## AgCuAl (P3m1), at 9 GPa
r2SCAN results
remark: without LO-TO splitting
highest-frequency Γ mode without LO–TO splitting: 331 cm^-1

## CdCu<sub>2</sub>O<sub>4</sub>Sn (P-3m1)
RPBE+D3 results
total magnetic moment per atom: 0.00 μ_B/atom